Calculated properties

Cd2V2O7 (C2/m) by DFT-PBE (remark: doubtful: it includes the strain energy of another functional's geometry) → ΔEf -1.91 eV/atom
Cd3Mg3Se4S2 (Cm) by MACE-MPA-0 (machine-learned potential) → ΔEf -0.97 eV/atom
Cu2Ga2SeS3 (I4/mmm) by DFT-PBE (remark: doubtful: it includes the strain energy of another functional's geometry) → ΔEf -0.24 eV/atom
ordered TiNCl0.5Br0.5 (Pmm2) by r2SCAN+rVV10 → ΔEf -1.82 eV/atom
ordered PbS0.6Se0.4 (R-3m) by MACE-MPA-0 (machine-learned potential) → ΔEf -0.55 eV/atom
MgCaS2 (R-3m) by DFT-r2SCAN (remark: doubtful: it includes the strain energy of another functional's geometry) → ΔEf -2.04 eV/atom
TaNbMo2Se8, sheet by PET-OMat-S (machine-learned potential) → ΔEf -0.75 eV/atom
Ni4CoSi10 (C2/m) by vdW-DF2 → ΔEf -0.07 eV/atom